First-principles data

Zn4HfSn3O12 (space group P-1)
functional: DFT (r2SCAN)
remark: doubtful: the cell and its end members may not have kept one structure
energy of mixing from ZnHfO3 and ZnSnO3 in the Pnma structure: -0.106 meV/atom